Computed values

r²SCAN predicts that WC (P-6m2, No. 187) (WC structure, (11-20) biaxial tension, equal in-plane strains, zero out-of-plane normal stress) has an interatomic distance of the most elongated W-C neighbor pair at 0% applied biaxial strain of 2.199 Å, an interatomic distance of the most elongated W-C neighbor pair at 0.8% applied biaxial strain of 2.214 Å, an interatomic distance of the most elongated W-C neighbor pair at 2% applied biaxial strain of 2.238 Å, an interatomic distance of the most elongated W-C neighbor pair at 4% applied biaxial strain of 2.283 Å, an interatomic distance of the most elongated W-C neighbor pair at 6% applied biaxial strain of 2.331 Å and an interatomic distance of the most elongated W-C neighbor pair at 8% applied biaxial strain of 2.386 Å.